{"formula": "monoclinic TiW6", "sg": "No. 12", "xc": "r²SCAN", "density of states within about 0.2 eV of the Fermi energy [states/eV per atom]": 0.466}
{"formula": "In2S3", "sg": "R-3", "observed": "In2S3 (β, I41/amd): smallest direct gap 2.0 eV (300 K, optical)", "xc": "PBE+D3", "theoretical minimum direct energy gap [eV]": 0.894}
{"formula": "C15 HfZn2", "sg": "Fd-3m", "case": "neutral Zn vacancy, 24-atom cell", "xc": "rev-vdW-DF2", "remark": "doubtful", "density of states within about 0.4 eV of the Fermi energy [states/eV per atom]": 0.954}
{"formula": "Al2SSe", "sg": "P-6m2", "xc": "LDA+SOC", "electron effective mass [m0]": 0.48}